cubic yttrium sesquioxide (Ia-3, No. 206), vacancy-N pair (V_Y–N_O), charge -3, spin 1/2, on the Y site with 6 O at a mean 2.28 Å, about C1 symmetry, nucleus: Y with 5 O at 2.12 to 2.40 Å and 1 N at 2.31 Å, 2.31 Å from the atom with the most spin by DD-PBE0 on HSE06 geometries (remark: the isotropic part lacks core polarization) => isotropic HFCC of ⁸⁹Y -0.18 MHz, axial component b of the ⁸⁹Y hyperfine tensor (where A∥ = a + 2b) -1.74 MHz